The dilute limit of Mn doping in Nb$_3$B$_4$ (Immm, #71) was studied in DFT-r2SCAN (remark: it replaces Nb), where its ΔH$_{sol}$ at saturation equals 0.54 eV, its volume change equals -3.2 Å³ per solute atom and its μ$_{solute}$ equals 3.1 Bohr magnetons.

The dilute limit of Al doping in Mn$_2$VTi (P4/mmm, #123) was studied in DFT-r2SCAN (remark: it replaces V), where its ΔH$_{sol}$ at saturation equals 0.16 eV and its volume change equals 5.5 Å³ per solute atom.

Within DFT-r2SCAN, the dilute limit of Sn doping in Zr$_3$Te (I-4, #82) (remark: it replaces Te) is found to have a ΔH$_{sol}$ at saturation of -0.02 eV and a volume change of 1.9 Å³ per solute atom.

The dilute limit of Si doping in orthorhombic Al$_6$Mn was studied in DFT-r2SCAN (remark: it replaces Al), where its ΔH$_{sol}$ at saturation equals 0.57 eV and its volume change equals -5.9 Å³ per solute atom.

A dilute Te solute in Al8C3N4 (R-3m) was studied in DFT-r2SCAN (remark: it replaces N), where its ΔH$_{sol}$ at saturation equals 3.06 eV and its volume change equals 22.6 Å³ per solute atom.

Within DFT-r2SCAN, the dilute limit of As doping in PdCaSi (P2$_1$/c, #14) (remark: it replaces Si) is found to have a ΔH$_{sol}$ at saturation of 1.26 eV and a volume change of 3.4 Å³ per solute atom.

A dilute B solute on Si's site in Pt2Si (I4/mmm) was studied in DFT-r2SCAN, where its ΔH$_{sol}$ at saturation equals 0.44 eV and its volume change equals -7.3 Å³ per solute atom.

Within r2SCAN+rVV10, a dilute Ba solute in NiBi3 (Pnma) (remark: it replaces Bi) is found to have a ΔH$_{sol}$ at saturation of 0.36 eV and a volume change of 8.7 Å³ per solute atom.

The dilute limit of Zr doping in Ga$_2$Mo$_2$C (P6$_3$/mmc, #194) was studied in DFT-r2SCAN (remark: it replaces Mo), where its ΔH$_{sol}$ at saturation equals 0.84 eV and its volume change equals 3.3 Å³ per solute atom.

Within DFT-r2SCAN, a dilute O solute on B's site in Nb3B2 (P4/mbm) is found to have a ΔH$_{sol}$ at saturation of 2.49 eV and a volume change of 1.0 Å³ per solute atom.

Within DFT-r2SCAN, the dilute limit of Cu doping in Ga$_5$CoSc$_3$ (P-62m, #189) (remark: it replaces Co) is found to have a ΔH$_{sol}$ at saturation of -0.44 eV and a volume change of 2.5 Å³ per solute atom.

Within DFT-r2SCAN, the dilute limit of Zr doping in L21 MnCo$_2$Si (remark: it replaces Mn) is found to have a ΔH$_{sol}$ at saturation of 1.04 eV, a volume change of 9.9 Å³ per solute atom and a μ$_{solute}$ of -0.2 Bohr magnetons.